Task: estimate the PBEsol result for orthorhombic SnGe2SiO8 [Cmmm, No. 65].
Answer: electron effective mass 0.25 m_0

Task: estimate the r2SCAN result for Rb3InI4 [Cmmm].
Answer: electron effective mass 0.55 m_0

Task: estimate the optB88-vdW result for monoclinic Rb2Li2SnO4 [C2/m, No. 12].
Answer: electron effective mass 0.40 m_0

Q: What does LDA give for Mg4SnGeO8 [F-43m]?
A: The electron effective mass is 0.30 m_0.

Task: estimate the r2SCAN result for rhombohedral Nb2Os3Sn2 [R3m, No. 160] (remark: doubtful: the gap is so narrow that the bands may be inverted).
Answer: electron effective mass 0.30 m_0

Q: What does PBEsol give for trigonal SrCa2Te3 [P-3m1, No. 164]?
A: The electron effective mass is 0.33 m_0.

Q: What does r2SCAN give for Ca2MgTe3 [P-3m1]?
A: The electron effective mass is 0.39 m_0.

Task: estimate the LDA result for SiTeS [Ima2].
Answer: electron effective mass 0.39 m_0

Task: estimate the PBEsol result for rhombohedral Ca2BiNbO6 [R-3, No. 148] (remark: doubtful).
Answer: electron effective mass 0.89 m_0

Task: estimate the PBEsol+U result for TiSiO4 [P63mc].
Answer: electron effective mass 3.25 m_0

Task: estimate the HSE06 result for tetragonal YSeF [P4/nmm, No. 129].
Answer: electron effective mass 0.65 m_0

Task: estimate the r2SCAN result for rhombohedral Sc2InAl2N5 [R-3m, No. 166].
Answer: electron effective mass 0.46 m_0

Q: What does HSE06 give for monoclinic Pb2HgSn3S6 [C2/m, No. 12]?
A: The electron effective mass is 0.20 m_0.

Q: What does r2SCAN+D3(BJ)-ATM give for rhombohedral Zn4HgTe5 [R3m, No. 160]?
A: The electron effective mass is 0.08 m_0.

Q: What does r2SCAN give for rhombohedral InAl4P4Sb [R3m, No. 160]?
A: The electron effective mass is 0.35 m_0.

Task: estimate the PBEsol result for cubic CaZrH6 [Fm-3m, No. 225].
Answer: electron effective mass 1.28 m_0

Task: estimate the r2SCAN+D3(BJ) result for Al2S2Se [C2/m].
Answer: electron effective mass 0.59 m_0

Task: estimate the PBEsol result for tetragonal Na2BaSrBi2 [P-4m2, No. 115].
Answer: electron effective mass 0.13 m_0

Task: estimate the PBEsol result for rhombohedral Cs4ZnSb2 [R-3m, No. 166].
Answer: electron effective mass 0.26 m_0

Task: estimate the r2SCAN result for rhombohedral Sb3AlPAs3 [R3m, No. 160] (remark: doubtful: it relaxed to a cell whose proportions differ from the given one's by over 8%).
Answer: electron effective mass 0.44 m_0

Task: estimate the r2SCAN result for rhombohedral Mg2Zn3Se5 [R3m, No. 160].
Answer: electron effective mass 0.16 m_0

Task: estimate the r2SCAN result for monoclinic ScIn2AlN4 [P2/m, No. 10].
Answer: electron effective mass 0.18 m_0

Q: What does mBJ give for CuGaSiSe4 [I-4]?
A: The electron effective mass is 0.28 m_0.

Task: estimate the r2SCAN result for orthorhombic K2Mg3SiP4 [C222, No. 21].
Answer: electron effective mass 0.49 m_0

Q: What does HSE06 give for tetragonal Mg5S2Te3 [I-4m2, No. 119]?
A: The electron effective mass is 0.22 m_0.

Q: What does r2SCAN give for triclinic Sr4HfGe3O12 [P-1, No. 2]?
A: The electron effective mass is 0.39 m_0.

Task: estimate the PBEsol+D3 result for Na3Ag3Sb2 [R-3m] (remark: doubtful: the gap is so narrow that the bands may be inverted).
Answer: electron effective mass 0.14 m_0

Task: estimate the N12 result for rhombohedral CuTaO3 [R-3c, No. 167].
Answer: electron effective mass 0.60 m_0

Q: What does LAK give for YIn2GaN4 [P3m1]?
A: The electron effective mass is 0.16 m_0.

Task: estimate the PBEsol result for monoclinic YAlSi2O7 [C2, No. 5].
Answer: electron effective mass 0.48 m_0

Task: estimate the HSE06+D3(BJ) result for trigonal GeBiSe3 [P-31m, No. 162].
Answer: electron effective mass 0.13 m_0

Q: What does r2SCAN give for monoclinic AlInNb2O8 [P2, No. 3] (remark: doubtful)?
A: The electron effective mass is 1.72 m_0.